Compound, Case, Functional, Remark, Apparent barrier (transition state vs. separated reactants) [eV], "Shift of the transition-state energy by the inhibitor, inhibited less uninhibited surface, each at its best site [eV]"
amorphous SiO2 film surface with an areal OH density of 4.1/nm², "reaction O-H* + Hf(OiPr)4 → O-Hf(OiPr)3* + iPrOH (Hf(OiPr)4 = tetraisopropoxohafnium) at a full inhibitor layer of (dimethylamino)trimethylsilane (bound by SiMe3(NMe2) + H* → SiC3H9* + C2H7N; 2.8 per nm²), less one molecule per cell,, lateral cell area: 1.45 nm²", HSE06-D3(BJ)//r2SCAN+rVV10, "not checked against measurements; from a constrained structure, not a true saddle; one patch of a glass that a learned potential made; the slab has a lower form", -0.67, 0.68